{"formula": "H segregated to the coincidence interface between Mo(110) and Si-terminated 3C-SiC(111)", "case": "solute coverage 1 atom per 0.84 nm², 6:5 coincidence cell, 19.5° rotation, SiC strained 2.3% and 0.2%", "xc": "r2SCAN", "remark": "not checked against measurements; an idealized interface, with no sites tried inside the SiC", "E_seg^FS, interstitial solute from bulk Mo to the Mo fracture surface (negative = bound) [eV]": -1.50}
{"formula": "interfacial O in the Mo(110)/Si₃N₄(0001) coincidence interface (beta polymorph of Si₃N₄)", "case": "solute coverage 1 atom per 1.05 nm², 15:2 coincidence cell, 19.5° rotation, Si₃N₄ strained 3.6% and 1.5%", "xc": "r2SCAN", "remark": "not checked against measurements; an idealized interface, with no sites tried inside the Si3N4; the fracture surfaces are metastable", "E_seg^FS, interstitial solute from bulk Mo to the Mo fracture surface (negative = bound) [eV]": -4.16}
{"formula": "B at the coincidence interface of Mo(110) with Ru(0001)", "case": "one solute atom per 1.05 nm², matched at 15:16 surface cells, rotated by 24.7°, Ru strained by 3% and 0.9%", "xc": "r2SCAN", "remark": "not checked against measurements; an idealized interface, with no sites tried inside the Ru", "E_seg^FS, interstitial solute from bulk Mo to the Mo fracture surface (negative = bound) [eV]": -1.73}
{"formula": "N segregant at the Ta-terminated Mo(110)/WC-type TaN(0001) coincidence interface", "case": "solute coverage 1 atom per 1.05 nm², 15:14 coincidence cell, 0.4° rotation, TaN strained 1.4% and -0.7%", "xc": "r2SCAN", "remark": "not checked against measurements; an idealized interface, with no sites tried inside the TaN; the host has moments that may be an artifact", "free-surface segregation energy (interstitial, bulk Mo reference, solute on the TaN fracture face, negative = binding) [eV]": -3.53}
{"formula": "N-doped Σ5 (210)[001] symmetric tilt grain boundary of bcc Mo", "case": "areal solute density 1/0.89 nm⁻²", "xc": "r2SCAN", "remark": "not checked against measurements", "E_FS^seg (interstitial site in bulk Mo, solute unmoved by the cleavage, negative = binding) [eV]": -2.67}